formula; space group; case; functional; net spin on the atom (in its Voronoi cell) [electrons]
diamond cubic Si; Fd-3m; Al on Si's site next to interstitial Ni, charge 0, spin 1/2, about Cs symmetry, nucleus: Ni with 5 Si at 2.31 to 2.38 Å and 1 Al at 2.36 Å, part of the defect and with the most spin; DD-PBE0 on HSE06 geometries; 0.260